{"compound": "amorphous Si3N4 with 4.3 NH2 and 4.3 NH per nm²", "system": "Hf(NO3)4 adsorbed on a full inhibitor layer of acetylacetone (enol) (bound by Hacac + NH2* → C5H7O2* + NH3; 3.4 per nm²), less one molecule per cell,, 1.16 nm² cell", "method": "transition-state theory on HSE06-D3(BJ)//r2SCAN+rVV10", "remark": "not checked against measurements; one patch of a glass that a learned potential made; the slab has a lower form; with estimated vibrations", "Arrhenius activation energy for molecular desorption (250 °C) [eV]": 1.38, "150 °C rate constant for desorption as the intact molecule, as log10(k/s⁻¹)": 4.2, "250 °C rate constant for desorption as the intact molecule, as log10(k/s⁻¹)": 7.3, "350 °C rate constant for desorption as the intact molecule, as log10(k/s⁻¹)": 9.4}
{"compound": "clean W(110) surface", "system": "tetraisopropoxohafnium adsorbed on a full inhibitor layer of butanethiol (bound by BuSH → C4H9* + S* + ½ H2; 2.7 per nm²), less one molecule per cell,, surface cell area 1.48 nm²", "method": "transition-state theory on optB88-vdW//r2SCAN+rVV10", "remark": "not checked against measurements; with estimated vibrations", "Arrhenius activation energy for molecular desorption (250 °C) [eV]": 2.26, "150 °C rate constant for desorption as the intact molecule, as log10(k/s⁻¹)": -4.3, "250 °C rate constant for desorption as the intact molecule, as log10(k/s⁻¹)": 0.9, "350 °C rate constant for desorption as the intact molecule, as log10(k/s⁻¹)": 4.4}
{"compound": "amorphous SiO2 surface with an OH density of 4.1 nm⁻²", "system": "tris(acetylacetonato)ruthenium adsorbed on a full inhibitor layer of bis(dimethylamino)dimethylsilane (bound by SiMe2(NMe2)2 + H* → SiC4H12N* + C2H7N; 2.1 per nm²), less one molecule per cell,, surface cell area 1.45 nm²", "method": "transition-state theory on HSE06-D3(BJ)//r2SCAN+rVV10", "remark": "not checked against measurements; one patch of a glass that a learned potential made; the reference layer relaxed to a lower form; the slab has a lower form; with estimated vibrations", "Arrhenius activation energy for molecular desorption (250 °C) [eV]": 1.22, "150 °C rate constant for desorption as the intact molecule, as log10(k/s⁻¹)": 4.8, "250 °C rate constant for desorption as the intact molecule, as log10(k/s⁻¹)": 7.5, "350 °C rate constant for desorption as the intact molecule, as log10(k/s⁻¹)": 9.4}
{"compound": "clean Mo(110) surface", "system": "MoOCl4 adsorbed on a full inhibitor layer of 3-hexyne (bound by hexyne → C6H9* + ½ H2; 3.3 per nm²), surface cell area 1.54 nm²", "method": "transition-state theory on optB88-vdW//r2SCAN+rVV10", "remark": "not checked against measurements; the adsorbed precursor is ionized, so this holds only at about one per cell; with estimated vibrations", "Arrhenius activation energy for molecular desorption (400 °C) [eV]": 1.67, "250 °C rate constant for desorption as the intact molecule, as log10(k/s⁻¹)": 0.5, "400 °C rate constant for desorption as the intact molecule, as log10(k/s⁻¹)": 4.1, "550 °C rate constant for desorption as the intact molecule, as log10(k/s⁻¹)": 6.4}
{"compound": "amorphous Al2O3 with 7.2 OH per nm²", "system": "bis(ethylcyclopentadienyl)ruthenium adsorbed on a full inhibitor layer of aniline (bound by aniline + OH* → C6H6N* + H2O; 4.5 per nm²), less one molecule per cell,, 1.11 nm² cell", "method": "transition-state theory on optB88-vdW//r2SCAN+rVV10", "remark": "not checked against measurements; crowded by its periodic images; one patch of a glass that a learned potential made; the slab has a lower form; with estimated vibrations", "Arrhenius activation energy for molecular desorption (250 °C) [eV]": 0.85, "150 °C rate constant for desorption as the intact molecule, as log10(k/s⁻¹)": 8.1, "250 °C rate constant for desorption as the intact molecule, as log10(k/s⁻¹)": 10.0, "350 °C rate constant for desorption as the intact molecule, as log10(k/s⁻¹)": 11.3}
{"compound": "amorphous TiO2 surface with an OH density of 4.1 nm⁻²", "system": "tetrakis(dimethylamido)hafnium adsorbed on a full inhibitor layer of (dimethylamino)trimethylsilane (bound by SiMe3(NMe2) + H* → SiC3H9* + C2H7N; 3.4 per nm²), less one molecule per cell,, surface cell area 1.46 nm²", "method": "transition-state theory on HSE06-D3(BJ)//r2SCAN+rVV10", "remark": "not checked against measurements; one patch of a glass that a learned potential made; with estimated vibrations", "Arrhenius activation energy for molecular desorption (250 °C) [eV]": 0.85, "150 °C rate constant for desorption as the intact molecule, as log10(k/s⁻¹)": 8.9, "250 °C rate constant for desorption as the intact molecule, as log10(k/s⁻¹)": 10.9, "350 °C rate constant for desorption as the intact molecule, as log10(k/s⁻¹)": 12.2}
{"compound": "TiN (100), bare", "system": "bis(ethylcyclopentadienyl)ruthenium adsorbed on a full inhibitor layer of HCOOH (bound by HCOOH → CHO2* + ½ H2; 5.6 per nm²), surface cell area 1.78 nm²", "method": "transition-state theory on optB88-vdW//r2SCAN+rVV10", "remark": "not checked against measurements; with estimated vibrations", "Arrhenius activation energy for molecular desorption (250 °C) [eV]": 0.89, "150 °C rate constant for desorption as the intact molecule, as log10(k/s⁻¹)": 7.6, "250 °C rate constant for desorption as the intact molecule, as log10(k/s⁻¹)": 9.6, "350 °C rate constant for desorption as the intact molecule, as log10(k/s⁻¹)": 11.0}
{"compound": "amorphous Ta2O5 surface with an OH density of 4.7 nm⁻²", "system": "tetrakis(dimethylamido)hafnium adsorbed on a full inhibitor layer of butanethiol (bound by BuSH + OH* → C4H9S* + H2O; 3.1 per nm²), surface cell area 1.27 nm²", "method": "transition-state theory on HSE06-D3(BJ)//r2SCAN+rVV10", "remark": "not checked against measurements; one patch of a glass that a learned potential made; the slab has a lower form; with estimated vibrations", "Arrhenius activation energy for molecular desorption (250 °C) [eV]": 1.24, "150 °C rate constant for desorption as the intact molecule, as log10(k/s⁻¹)": 9.0, "250 °C rate constant for desorption as the intact molecule, as log10(k/s⁻¹)": 11.8}
{"compound": "(0001) surface of ruthenium with all fcc hollow sites occupied by hydrogen atoms", "system": "MoO2Cl2 adsorbed, surface cell area 1.01 nm²", "method": "transition-state theory on r2SCAN+rVV10", "remark": "not checked against measurements; another reaction may be faster", "Arrhenius activation energy for molecular desorption (250 °C) [eV]": 0.37, "log10 A (s⁻¹), molecular desorption, 250 °C": 16.2, "150 °C rate constant for desorption as the intact molecule, as log10(k/s⁻¹)": 11.8, "250 °C rate constant for desorption as the intact molecule, as log10(k/s⁻¹)": 12.6}
{"compound": "clean Cu(111) surface", "system": "tricarbonyl(2,3-dimethylbutadiene)ruthenium adsorbed on a full inhibitor layer of pyridine (bound by pyridine → C5H4N* + ½ H2; 4.7 per nm²), less one molecule per cell,, surface cell area 1.48 nm²", "method": "transition-state theory on rev-vdW-DF2//r2SCAN+rVV10", "remark": "not checked against measurements; with estimated vibrations", "Arrhenius activation energy for molecular desorption (250 °C) [eV]": 0.66, "150 °C rate constant for desorption as the intact molecule, as log10(k/s⁻¹)": 10.6, "250 °C rate constant for desorption as the intact molecule, as log10(k/s⁻¹)": 12.1}
{"compound": "GaN(0001) with three OH and one H2O per four surface Ga atoms", "system": "(dimethylamino)trimethylsilane adsorbed, surface cell area 1.05 nm²", "method": "transition-state theory on optB88-vdW//r2SCAN+rVV10", "remark": "not checked against measurements; the polar slab has an unscreened field; the slab has a lower form", "Arrhenius activation energy for molecular desorption (250 °C) [eV]": 0.67, "150 °C rate constant for desorption as the intact molecule, as log10(k/s⁻¹)": 9.8, "250 °C rate constant for desorption as the intact molecule, as log10(k/s⁻¹)": 11.4, "350 °C rate constant for desorption as the intact molecule, as log10(k/s⁻¹)": 12.4, "450 °C rate constant for desorption as the intact molecule, as log10(k/s⁻¹)": 13.1}
{"compound": "amorphous HfO2 surface with an OH density of 6.7 nm⁻²", "system": "tetrakis(dimethylamido)hafnium adsorbed on a full inhibitor layer of (diethylamino)trimethylsilane (bound by SiMe3(NEt2) + H* → SiC3H9* + C4H11N; 2.5 per nm²), surface cell area 1.19 nm²", "method": "transition-state theory on optB88-vdW//r2SCAN+rVV10", "remark": "not checked against measurements; one patch of a glass that a learned potential made; with estimated vibrations", "Arrhenius activation energy for molecular desorption (250 °C) [eV]": 1.04, "150 °C rate constant for desorption as the intact molecule, as log10(k/s⁻¹)": 6.7, "250 °C rate constant for desorption as the intact molecule, as log10(k/s⁻¹)": 9.1, "350 °C rate constant for desorption as the intact molecule, as log10(k/s⁻¹)": 10.7}